Simulation summary

At the r2SCAN-L level, CuIn2LiS2Se2 (space group C2) shows a calculated lowest direct bandgap of 0.815 eV. According to r2SCAN+D3(BJ), CO2 (space group Pnma) has a calculated lowest direct bandgap of 7.402 eV. At the HSE12s level, CN (space group Pnnm) (under 16 GPa) shows a calculated lowest direct bandgap of 6.591 eV and a hole effective mass (harmonic mean over directions) of 0.635 m_e. At the optB86b-vdW level, ZnGaAlSe4 (space group I-4) shows a calculated lowest direct bandgap of 1.927 eV.